Simulation summary

Ni3Sn [Pmmn], (001) surface, ending in Sn over Ni by r²SCAN -> directionally averaged tensile surface stress 3.2 N/m
Sn3Ca9N2 [P-3m1, #164], (10-10) surface, a half-occupied layer of CaSn termination above 2 Ca by r²SCAN -> directionally averaged tensile surface stress -0.2 N/m
SrSiN2 [P21/c, #14], substitutional O on the N site, Wyckoff site 4e at 0.29, 0.09, 0.92, growth conditions giving the lowest defect formation energy by r²SCAN with HSE06 band edges (remark: further charges may be stable) -> defect formation energy of the +1 charge state for E_F at the valence band edge -1.57 eV, defect formation energy of the 0 charge state for E_F at the valence band edge 1.62 eV, defect formation energy of the -1 charge state for E_F at the valence band edge 4.62 eV
9M-barium iridate, (20-1) surface, Ir (out of IrO2) termination above BaO by r²SCAN -> E_vac − E_F 3.31 eV